Simulation summary

Formula; Symmetry; Case; Method; Remark; ΔE_sub [eV]
rocksalt SnTe; Fm-3m, No. 225; point defect Bi_Te, 1 out of 16; r²SCAN; doubtful; 1.11